{"formula": "Sb2Se2Te", "case": "free-standing 2D crystal", "xc": "HSE06@PBE", "computed minimum direct band gap [eV]": 1.336}
{"formula": "HfMgCaGe2", "sg": "Cmmm, No. 65", "xc": "DFT-r2SCAN", "remark": "doubtful: it includes the strain energy of another functional's geometry", "heat of formation [eV/atom]": -0.5}